Formula	System	Functional	Remark	Local s spin magnetization inside the PAW sphere [electrons]	on-site p spin magnetisation within the PAW radius [electrons]
amorphous InGaZnO4 (a-InGaZnO4)	O atom (neighbours Ga at 1.88 Å (which has 4 O), Zn at 1.98 Å (4 O), Zn at 2.05 Å (3 O), In at 2.42 Å (5 O); 2.87 Å from the defect) at an O vacancy (charge +1; the missing O was bonded to 1 In and 3 Zn; nearest metals Zn at 1.9 Å, Zn at 2.1 Å, In at 2.1 Å, Zn at 2.5 Å and Ga at 3.3 Å)	r²SCAN	a learned potential made the glass; it may ionize in a larger cell; this form is never the stable one in HSE06	0.015	0.041